Computed values

r2SCAN ΔSCF predicts that the H interstitial adjacent to Cl on the Se site in 2H-WSe2 (2H polytype, at the measured lattice, charge 0, atom: W with 1 H at 1.62 Å and 5 Se at 2.49 to 2.52 Å, 1.6 Å from the defect) (remark: such values missed their lab check, which had only other elements) has a ΔBE(W 4f) vs. defect-free bulk of -0.56 eV, an initial-state contribution to the W 4f core-level shift relative to the perfect crystal of -0.64 eV and a core-hole screening component of the tungsten 4f XPS chemical shift vs. the defect-free crystal of 0.08 eV.

PBEsol ΔSCF on r2SCAN geometries gives the H interstitial adjacent to the H interstitial in 2H-WS2 in P63/mmc (2H polytype, at the measured lattice, charge 0, atom: W with 6 S at 2.38 to 2.41 Å, 4.7 Å from the defect) (remark: such values missed their lab check, which had only other elements) a ΔBE(W 4f) vs. defect-free bulk of -0.03 eV.